Calculated properties

The reaction MoCp2H2 → MoH(C5H5)2* + H* (MoCp2H2 = bis(cyclopentadienyl)dihydridomolybdenum) at a full inhibitor layer of butanethiol (bound by BuSH → C4H9* + S* + ½ H2; 2.7 per nm²) on bare W(110) surface (surface cell area 1.48 nm²) was studied in r2SCAN+rVV10 (remark: not checked against measurements; a spectator ligand has slipped on or left its metal; an unconfirmed saddle; the inhibitors move aside, over an unknown barrier; the top may be a constrained point on the way into the layer), where its transition-state energy relative to the separated reactants equals 0.17 eV, its activation energy from the adsorbed state equals 0.90 eV and its ETS(inhibited) − ETS(uninhibited), each at its best site equals 5.23 eV.
Within GGA-PBEsol, Gd–Ti co-doped polar o-phase Hf0.5Zr0.5O2 (Pca2_1) with Gd on 6.25% and Ti on 3.12% of cation sites, compensated by vacancies on 1.56% of O sites (zero stress, one Zr15Hf14Gd2TiO63 SQS supercell, coherent switching path through the t-phase) (remark: not checked against measurements) is found to have a ΔEsw (switching barrier) of 30.6 meV per formula unit, an energy difference between the reversed and initial states at fixed dopant positions of 2.9 meV per formula unit and a ½ΔP on switching, c-axis component of 48.6 μC cm⁻².
Within r²SCAN, a substitutional nitrogen impurity (N_O) in an amorphous oxide of In and Zn in the atomic ratio 1:2 (in place of an O atom that had three Zn neighbors at 1.86, 1.90 and 1.90 Å, Fermi level at the bottom of the conduction band, with 1/2 N2 and 1/2 O2 as references) (remark: a learned potential made the glass; not checked against measurements, and a related check on crystals missed; a single hole may be bound too weakly; one site in one model) is found to have an E_form, charge state 0 of 4.37 eV.
wurtzite GaN alloyed with Zn and Hf at 8.33% and 8.33% of the cation sites, respectively (stress-free, Ga40Zn4Hf4N48 SQS supercell, one configuration) was studied in HSE (remark: this method missed its lab check), where its calculated bandgap (counting any defect levels) equals 2.89 eV.
Within r2SCAN+rVV10, a free-standing (011) slab of polar orthorhombic (Pca21) Hf0.5Zr0.5O2 with 8 cation layers (polar axis along c, alternating Hf and Zr planes, 3 NH3 adsorbed per 37 Å² surface cell on each side) (remark: not checked against measurements) is found to have an avg. Bader charge of O (CN = 3, +P surface) of -1.31 e, a ⟨d(M–OH)⟩ for OH bound to 1 cation on the P+ face of 2.04 angstrom and a mean Bader charge on OH bonded to 1 cation at the positive polar face of -0.71 e.
the aqueous oxidation of the Si-Ge bond of SiH2(GeH3)-GeH3 (a cluster model of SiGe) by H2O2 (3 further explicit waters, etchant at 1 mol/L, an alternative to the lowest path found, one-step oxidation) was studied in r2SCAN-D4/SMD//B3LYP-D4 (remark: this method missed its lab check; ωB97M-V's barriers for Ge and SiGe are far above those from measured etch rates), where its activation free energy at 25 °C (largest rise from the reactants or any earlier minimum) equals 92.7 kJ mol⁻¹.
Within harmonic transition-state theory on RPBE//rev-vdW-DF2, the loss of one H atom from adsorbed C2H5 to the Ir(111) surface, leaving CH3CH* and H* is found to have a decadic logarithm of the forward rate coefficient in s⁻¹ at 200 °C of 8.9, a decadic logarithm of the forward rate coefficient in s⁻¹ at 300 °C of 9.6, a decadic logarithm of the forward rate coefficient in s⁻¹ at 400 °C of 10.0 and a log10 of the reverse reaction rate per site in s⁻¹ at unit coverages and 300 °C of 8.6.
the gas-phase ion-pair formation e⁻ + ZnMe(NHMe) → ZnMe⁻ + NHMe⁺ (rearranged) + e⁻ was studied in ωB97M-V//ωB97X-D3(BJ) (remark: not checked against measurements), where its minimum energy thermochemically required for the reaction at 0 K equals 8.38 eV.